Computed values

Compound & Space group & System & Functional & Remark & Result \\
\hline
hydroxylated monoclinic HfO2(001), with 7.6 bridging OH per nm², then modified (OH replaced by Cl: 1.9 per nm²) & - & recoil ejection of HfCl from the surface, whole HfCl group kicked along the outward surface normal, 5 Hf–O bonds to the surface, group's Hf atom 2.25 Å below the topmost atom, 1.06 nm² cell, 0 K & r2SCAN+rVV10 on r2SCAN geometries & not checked against measurements & frozen-atom removal energy (to take neutral HfCl far away with every atom frozen) 21.01 eV \\
α-Al2O3 & R-3c & Ni on Al's site, charge -1, spin 1, about C3 symmetry, nucleus: O with 4 Al at 1.83 to 2.01 Å, 4.2 Å from the atom with the most spin, mean of 3 alike & PBEsol on HSE06 geometries & - & isotropic ¹⁷O hyperfine coupling a -1.51 MHz; axial ¹⁷O hyperfine coupling b (A∥ = a + 2b) -0.40 MHz; quadrupole coupling eQVzz/h of ¹⁷O 2.14 MHz; net spin on the atom (in its Voronoi cell) 0.004 electrons \\
quartz (silicon(IV) oxide) & #154 & Hf-As pair ($\mathrm{Hf_{Si}}$–$\mathrm{As_{Si}}$), charge 0, spin 1/2, about C1 symmetry, nucleus: O with 1 Si at 1.62 Å and 1 As at 1.79 Å, 1.79 Å from the atom with the most spin & HSE06 & this charge is never the stable one & principal ¹⁷O hyperfine value (smallest in size) -103 MHz; principal ¹⁷O hyperfine value (middle in size) -104 MHz; principal ¹⁷O hyperfine value (largest in size) -198 MHz; core-polarization part of the isotropic ¹⁷O hyperfine coupling 24.2 MHz \\
InGaZnO$_4$ in the amorphous state & - & reaction In-O + HF → In-F + H-O of one molecule with one In-O bond, one 2.15-Å bond chosen as typical, the In under attack bonded to 5 O, the departing O to 1 Ga, 1 Zn and 2 In at 105°, 106° and 120° to that bond & r2SCAN+rVV10 & a learned potential made the glass; other bonds change too; the molecule falls apart with no barrier; the attacked bond doesn't fully break & zero-point correction to the reaction energy (from the free gas and the empty glass) 0.12 eV \\
bare InP(110) surface & - & surface In atom (bonded to 3 P, and to O of the adsorbate; 0.5 Å below the adsorbate-free surface's top heavy atom) beside intact adsorbed H2O2, adsorbed at an areal density of 0.68/nm² & HSE06 ΔSCF on r2SCAN+rVV10 geometries & its lab check passed, but had no case like this; its calibration, in a metal, may not carry over; at best metastable, as a reacted form is lower & core-level In 3d5/2 binding energy (from the vacuum level of the adsorbate-free surface, calibrated to one measured line) 449.34 eV \\
niobium on the nitrogen site in freestanding monolayer h-BN & - & - & dielectric-dependent range-separated hybrid r2SCAN & such values missed their lab check & transition level above valence band (+2/+1) -0.01 eV; transition level relative to the vacuum level (+2/+1) -7.85 eV \\
CH$_3$C(O)CHCCH$_2$(ads) → CH$_3$CCHCCH$_2$(ads) + O(ads) on Al/Cu-terminated η2-CuAl(001) in the b < c < a axis setting & - & - & rev-vdW-DF2 & not checked against measurements & reaction energy (each species adsorbed separately) -0.35 eV \\
gas-phase dissociative ionization e⁻ + Sc(NMe2)3 → Sc(NMe2)2 + NMe2⁺ (rearranged) + 2 e⁻ & - & - & ωB97M-V//ωB97X-D3(BJ) & not checked against measurements & thermochemical threshold energy at 0 K 9.52 eV \\
ZrSiO$_4$ (zirconium(IV) silicate) & #141 & interstitial Ta atom & G0W0@r2SCAN + r2SCAN relaxation energies & a lower state may be missing; spin-orbit coupling matters here, and is left out; less sure for a partly filled d or f shell; the host's gap may be too narrow; not converged with the cell's size; not checked against measurements & transition level above valence band (+2/+1) 4.73 eV; transition level above valence band (+1/0) 5.30 eV \\
polar orthorhombic Hf$_{0.5}$Zr$_{0.5}$O$_2$ (space group 29) with cation-site Gd at 12.5% and compensating O vacancies on 3.12% of the O sublattice & - & epitaxially strained to the (111) plane of the polar phase at +2% biaxial strain, in its own lowest-energy orientation, single Hf$_{14}$Zr$_{14}$Gd$_4$O$_{62}$ SQS & r2SCAN+rVV10 & the best-oriented polar phase is strongly distorted & mean Bader charge of Gd 2.21 e; mean Bader charge of Hf 2.73 e; mean Bader charge of Zr 2.68 e; mean Bader charge of O -1.36 e \\
CH$_2$NCCH adsorbed on Al/Cu-terminated θ-CuAl$_2$(101) & - & - & rev-vdW-DF2 & this method missed its lab check on binding energies & harmonic free energy of adsorption at 10 Pa (200 °C) -1.17 eV; harmonic free energy of adsorption at 10 Pa (300 °C) -0.88 eV; harmonic free energy of adsorption at 10 Pa (400 °C) -0.59 eV \\
beta-trisilicon tetranitride & - & Ti-Si pair ($\mathrm{Ti_{Si}}$–$\mathrm{Si_{N}}$), charge +3, spin 1, on the N site with 3 Si at a mean 1.74 Å, about Cs symmetry, nucleus: Si with 4 N at 1.72 to 1.80 Å, 3.67 Å from the atom with the most spin, mean of 2 alike & HSE06 & - & net spin on the atom (in its Voronoi cell) 0.001 electrons; net s spin on the atom (in its PAW sphere) 0.001 electrons; net p spin on the atom (in its PAW sphere) 0.001 electrons \\
monoclinic zirconium(IV) oxide & #14 & Ti-Ga pair ($\mathrm{Ti_{Zr}}$–$\mathrm{Ga_{Zr}}$), charge state 0, total spin 1/2, approximate point group C1 & HSE06 & a lower, rearranged state exists & net spin on all the Ga atoms 0.00 electrons; net spin on all the O atoms 1.05 electrons; net spin on all the Ti atoms -0.04 electrons; net spin on all the Zr atoms -0.01 electrons \\
gas-phase ion-pair formation e⁻ + Ni(CO)2(NCMe) → Ni(CO)(NCMe)⁻ (rearranged) + CO⁺ + e⁻ & - & NCMe: acetonitrile & ωB97M-V//ωB97X-D3(BJ) & not checked against measurements; the double hybrid and the other functionals disagree & thermochemical threshold energy at 0 K 14.95 eV \\
amorphous In-Ga-Zn-O (In:Ga:Zn = 2:1:1) & - & defects: none & HSE06 on r2SCAN geometries & such values missed their lab check; a learned potential made the glass & mean size of the quadrupole coupling C_Q of ¹⁷O (mean over 8 quenched samples) 3.67 MHz; mean size of the quadrupole coupling C_Q of ¹⁷O (lowest of 8 quenched samples) 3.32 MHz; mean size of the quadrupole coupling C_Q of ¹⁷O (highest of 8 quenched samples) 3.96 MHz; scatter (1σ) of the mean size of the quadrupole coupling C_Q of ¹⁷O (over 8 quenched samples) 0.22 MHz; mean size of the quadrupole coupling C_Q of ⁶⁷Zn (mean over 8 quenched samples) 23.2 MHz; mean size of the quadrupole coupling C_Q of ⁶⁷Zn (lowest of 8 quenched samples) 20.7 MHz \\
HF$_2$⁻-mediated Si–N bond breaking in the Si(OH)$_3$-NHSiH$_3$ cluster model of silicon nitride in water & - & with 2 extra explicit water molecules and 1 M etchant, via an associative route & ωB97M-V/SMD//B3LYP-D4 & this method missed its lab check; ωB97M-V's Si-N barriers are far below those from measured etch rates & Gibbs energy barrier at 25 °C (largest rise from the reactants or any minimum reached first) 54.4 kJ/mol; log10 of the Eyring rate per bond in s⁻¹ (25 °C, 1 mol/L of etchant) 3.3; log10 of the second-order Eyring rate constant per bond in L mol⁻¹ s⁻¹ (25 °C, dilute limit) 3.3 \\
amorphous In-Ga-Zn oxide (In:Ga:Zn = 2:3:1) & - & O atom (bonded to 1 Ga and 2 Zn; 3.08 Å from the defect) at an O vacancy (charge +2; the missing O was bonded to 2 In and 1 Ga; nearest metals In at 1.7 Å, Ga at 2.1 Å, In at 2.5 Å, Ga at 2.8 Å and Zn at 3.0 Å) & LAK on r2SCAN geometries & such values missed their lab check; a learned potential made the glass; includes a lasting rearrangement of the glass & quadrupole coupling C_Q of ¹⁷O 6.30 MHz \\
the gas-phase oxidative addition MoBr4 + CH4 → MoH(CH3)Br4 & - & - & transition-state theory with Eckart tunneling on ωB97M-V//ωB97X-D3(BJ) & this method missed its lab check on rates; needs a change of spin, so may be far slower; may be far slower at low pressure & log10 of the reaction probability per collision (100 °C, singlet path, high-pressure limit) -35.7; log10 of the reaction probability per collision (200 °C, singlet path, high-pressure limit) -28.9; log10 of the reaction probability per collision (300 °C, singlet path, high-pressure limit) -24.4; log10 of the reaction probability per collision (400 °C, singlet path, high-pressure limit) -21.3 \\
short-circuited RuO$_2$(100)/Pca2_1-Hf$_{0.5}$Zr$_{0.5}$O$_2$(001)/RuO$_2$(100) heterostructure with each electrode terminated by its O plane & - & 8 cation planes thick, ordered alloy, rutile RuO2 strained to fit the film, abrupt single-domain model, polarization counted from cubic fluorite, with 1/2 H added for each outermost cation at its top interface, polarized toward the top interface & RPBE on r2SCAN+rVV10 geometries & not checked against measurements; an electrode reconstructed; sensitive to spin & out-of-plane electric field in the film (negative if it opposes the polarization) -7.0 MV/cm \\
C & Fd-3m & Pt on C's site, charge +1, spin 1/2, about C3v symmetry, nucleus: C with 4 C at 1.52 to 1.55 Å, 2.26 Å from the atom with the most spin, mean of 3 alike & r2SCAN on HSE06 geometries & - & net spin on the atom (in its Voronoi cell) 0.032 electrons \\
bilayer WSSe with the S–S interface (Se–W–S/S–W–Se) and AbA BcB stacking & - & 1 GPa pressure applied perpendicular to the layers, first letter is the lowest site, anion sites in capitals & r2SCAN+rVV10 & not checked against measurements & valence band maximum relative to the vacuum above (at Γ) -4.703 eV; share of the valence band maximum on layer 1 from the bottom 47 %; share of the valence band maximum on layer 2 from the bottom 53 %; conduction band minimum relative to the vacuum above (at K) -3.558 eV; share of the conduction band minimum on layer 1 from the bottom 100 %; share of the conduction band minimum on layer 2 from the bottom 0.00 % \\
AlN(0001) surface with three F atoms per four surface Al atoms & - & Cl atom (bonded to Al of the surface) of reacted SiH2Cl2 (split into ClH2Si (on Al and F) and Cl (on Al)), adsorbed at an areal density of 1.00/nm² & r2SCAN ΔSCF on r2SCAN+rVV10 geometries & not checked against measurements; the slab has an unscreened polarization field; other products may be lower & core-level Cl 2p3/2 binding-energy shift (relative to Cl bonded to Si in gaseous SiH2Cl2) -2.15 eV; initial-state part of the Cl 2p3/2 shift (relative to Cl bonded to Si in gaseous SiH2Cl2) -0.75 eV; final-state (screening) part of the Cl 2p3/2 shift (relative to Cl bonded to Si in gaseous SiH2Cl2) -1.40 eV \\
hydroxylated cubic bixbyite In$_2$O$_3$(111) (3.4 bridging OH/nm²) & - & C atom (in C5HF6O2; bonded to H and 2 C) of reacted hexafluoroacetylacetone (enol) (split into C5HF6O2 (on In) and H (on O)), adsorbed at an areal density of 0.56/nm² & r2SCAN ΔSCF on r2SCAN+rVV10 geometries & its lab check passed, but had no case like this; other products may be lower & core-level C 1s binding energy (from the vacuum level of the adsorbate-free surface, calibrated to one measured line) 289.38 eV \\
AlN (space group P63mc) doped with 1.3×10²¹ cm⁻³ Pb (2.78% of the Al sublattice) & - & regularly spaced neutral dopants, constrained to the pristine r2SCAN cell, no SO coupling & LAK on r2SCAN geometries & not checked against measurements & magnetic moment per dopant 1 μB; magnetic moment on Pb 0.25 μB; magnetic moment on Pb's neighbors 0.60 μB \\